compound, case, theory, remark, result
gas-phase formation of SiF₄ and CH₄ from SiF₃CH₃ and HF by protonolysis, -, ωB97X-D3(BJ), -, R_Si–C (reacting bond in reactant 1) 1.83 Å; MBO of the reacting Si–C bond in reactant 1 1.18; Hirshfeld atomic charge on silicon in reactant 1 0.59 e; length of the reacting H–F bond in the second reactant 0.93 Å; Mayer bond index for the H-F bond that reacts in the second reactant 0.97
"intermediate in the aqueous cleavage of the Si-C bond of Si(OH)-CH2 at a corner of the cage Si4(CH2)6, whose other corners bear H (a cluster model of SiC) by water", "3 further explicit waters, in pure water, dissociative path; at this point: with the bond broken and nothing in its place", B3LYP-D4/C-PCM, -, interatomic distance r(Si-C) for the bond to the departing group 4.580 Å
intermediate species in the vapor-phase reaction between In(CH₃)₃ and Si₂Cl₆ that yields In(SiCl₃)(CH₃)₂ and SiCl₃CH₃, "singlet, whose only reacting bonds are the old Si-Si and the new Si-C", ωB97X-D3(BJ), -, Si–C distance (bond formed in the reaction) 1.90 Å; MBO(Si–C) for the bond formed during the reaction 1.04
"intermediate in the aqueous cleavage of the Si-C bond of SiF3-CH2OH (a cluster model of a low-k film, as made or after a plasma) by OH⁻", "3 further explicit waters, etchant at 1 mol/L, associative path; at this point: adduct", B3LYP-D4/C-PCM, -, interatomic distance r(Si-C) for the bond to the departing group 1.891 Å; new Si–O bond length 1.678 Å; angle subtended at the central atom by the added group and the leaving group 123 degrees
intermediate of the gas-phase reaction Ru(cyclo[CHCHCHCHN])(EtCp) + Si(OH)3(Si(OH)3) → Ru(cyclo[CHCHCHCHN])(Si(OH)3) + Si(OH)3(cyclo[C(CH2CH3)CHCHCHCH]), "singlet, whose only reacting bonds are the old Ru-C and the new Ru-Si; second reactant: a molecular model of an oxygen vacancy, which is an Si-Si bond; surface modeled: silica", ωB97X-D3(BJ), -, Si–C distance (bond formed in the reaction) 3.25 Å; MBO(Si–C) for the bond formed during the reaction 0.04
activated complex in the gas-phase protolytic reaction between SiH₂ClCH₃ and H₂ that yields SiH₃Cl and CH₄, singlet path, ωB97X-D3(BJ), -, r(Si–C) for the bond being broken 2.14 Å; Mayer bond order of the scissile silicon–carbon bond 0.59; breaking H–H bond length 1.20 Å; MBO(H–H) for the bond being broken 0.29; Si···H separation in the nascent bond 1.66 Å; MBO of the forming Si–H bond 0.57
transition state of the gas-phase reaction RuCp2 + Si(OCH3)(OSiH3)3 → Ru(CH3O)Cp + Si(OSiH3)3(cyclo[CHCHCHCHCH]), "singlet path, step 2 of 2; second reactant: a molecular model of a methoxy group; surface modeled: silica", ωB97X-D3(BJ), "another of the model's groups binds in the highest saddle, which may lie too low", Si–C distance (bond formed in the reaction) 2.15 Å; MBO(Si–C) for the bond formed during the reaction 0.52
"the first transition state in the aqueous cleavage of the Si-C bond of SiF3-CH2NH2 (a cluster model of a low-k film, as made or after a plasma) by water", "3 further explicit waters, in pure water, associative path; at this point: Si-O forms and H transfer", B3LYP-D4/C-PCM, -, interatomic distance r(Si-C) for the bond to the departing group 1.872 Å; magnitude of the imaginary frequency ν‡ 152 cm^-1; interatomic distance r(Si-O) for the developing bond 2.253 Å; entering group–reaction centre–leaving group angle 83 degrees